Calculated properties

According to r²SCAN + T-matrix, iron incorporated on the silicon sublattice (Fe_{Si}) in β-Si3N4 (q = -2, 4 unpaired spins) (remark: not checked against measurements; the defect's scattering is probably a little low; a charged defect's resonance can depend on the cell's size; leaves out scattering by the defect's spin or reorientation; this method makes the pure crystal's conductivity far too high) has a lowest resonant phonon-scattering frequency, sharp or broad, from the scattering phase shifts of 3.2 THz. According to PBEsol (partly with r²SCAN force constants) + T-matrix, cobalt incorporated on the carbon sublattice (Co_{C}) in 4H-SiC (P63mc) (4H, Co_C(k), q = +1, Co atom relaxed off-site, akin to an Co_i–vacancy complex) (remark: not checked against measurements; the defect's scattering is probably a little low; a charged defect's resonance can depend on the cell's size; from a small supercell, whose images affect the defect strongly; rough, as a distortion around the defect is nearly unstable) has a lowest resonant phonon-scattering frequency, sharp or broad, from the scattering phase shifts of 2.6 THz. At the PBEsol (partly with r²SCAN force constants) + T-matrix level, Ge on Al's site in alpha-Al2O3 (R-3c) (charge -3, Ge relaxed off the site) (remark: not checked against measurements; the defect's scattering is probably a little low; a charged defect's resonance can depend on the cell's size) shows a lowest resonant phonon-scattering frequency, sharp or broad, from the scattering phase shifts of 2.7 THz. According to PBEsol (partly with r²SCAN force constants) + T-matrix, Si on Sn's site in rutile SnO2 (P42/mnm) (neutral) (remark: not checked against measurements) has a lowest resonant phonon-scattering frequency, sharp or broad, from the scattering phase shifts of 4.2 THz. At the r²SCAN + T-matrix level, iron in an interstitial position (Fe_{i}) in cubic diamond (C) (charge q = 0, 2S = 2) (remark: not checked against measurements; leaves out scattering by the defect's spin or reorientation) shows a lowest resonant phonon-scattering frequency, sharp or broad, from the scattering phase shifts of 7.4 THz. At the HSE06 (partly with r²SCAN force constants) + T-matrix level, chlorine incorporated on the arsenic sublattice (Cl_{As}) in c-BAs (q = +2) (remark: not checked against measurements; from a small supercell, whose images affect the defect strongly; rough, as an atom is too loosely held to be harmonic) shows a lowest resonant phonon-scattering frequency, sharp or broad, from the scattering phase shifts of 2.2 THz. At the r²SCAN + T-matrix level, cobalt incorporated on the aluminum sublattice (Co_{Al}) in AlN (aluminum nitride) (q = -1, 3 unpaired spins) (remark: not checked against measurements; the defect's scattering is probably a little low; a charged defect's resonance can depend on the cell's size; leaves out scattering by the defect's spin or reorientation) shows a lowest resonant phonon-scattering frequency, sharp or broad, from the scattering phase shifts of 4.9 THz. According to r²SCAN + T-matrix, hydrogen incorporated on the arsenic sublattice (H_{As}) in InAs (indium arsenide) (net charge +2, off-centre H in the optimised geometry, akin to an interstitial with an adjacent vacancy) (remark: not checked against measurements; the defect's scattering is probably a little low; a charged defect's resonance can depend on the cell's size; the host's gap nearly or wholly closes in this functional) has a lowest resonant phonon-scattering frequency, sharp or broad, from the scattering phase shifts of 1.3 THz. According to r²SCAN + T-matrix, substitutional potassium on the zinc site in wurtzite ZnO (P63mc) (net charge -1 e) (remark: not checked against measurements; the defect's scattering is probably a little low; a charged defect's resonance can depend on the cell's size) has a lowest resonant phonon-scattering frequency, sharp or broad, from the scattering phase shifts of 2.0 THz. At the r²SCAN + T-matrix level, magnesium in an interstitial position (Mg_{i}) in Ge (q = +2) (remark: not checked against measurements) shows a lowest resonant phonon-scattering frequency, sharp or broad, from the scattering phase shifts of 3.8 THz. At the r²SCAN + T-matrix level, gold incorporated on the germanium sublattice (Au_{Ge}) in zinc-blende Ge0.5Si0.5 (F-43m) (ordered structure, -1 charge state) (remark: not checked against measurements; rough, as its electronic state depends on the k-points; the real, disordered material conducts heat much less well; sensitive to a small gap between the defect's levels) shows a lowest resonant phonon-scattering frequency, sharp or broad, from the scattering phase shifts of 1.6 THz. At the PBEsol (partly with r²SCAN force constants) + T-matrix level, interstitial H in zinc-blende GaP (F-43m) (charge +1) (remark: not checked against measurements; the defect's scattering is probably a little low; a charged defect's resonance can depend on the cell's size; rough, as an atom is too loosely held to be harmonic) shows a lowest resonant phonon-scattering frequency, sharp or broad, from the scattering phase shifts of 1.6 THz. At the r²SCAN + T-matrix level, oxygen incorporated on the phosphorus sublattice (O_{P}) in zinc-blende AlP (F-43m) (defect charge -1, O relaxes away from the ideal site) (remark: not checked against measurements; the defect's scattering is probably a little low; a charged defect's resonance can depend on the cell's size) shows a lowest resonant phonon-scattering frequency, sharp or broad, from the scattering phase shifts of 6.5 THz.